## 2H-zinc selenide, selenium hopping between interstitial positions, path: the easiest
r2SCAN on a learned potential's paths results
migration energy ΔEm: 0.34 eV

## BaLu2O4 (Pnma, #62), H(i) center, at the defect's most favorable μ limit
r2SCAN with HSE06 band edges results
defect formation energy at mid-gap: 0.81 eV